compound	symmetry	case	theory	ionization potential [eV]
Bi₂Se₂Te(100) surface	Immm	d_slab = 10.6 Å	HSE12s	5.34
TiS3	Cmcm	sheet, 2 layers	rVV10	5.52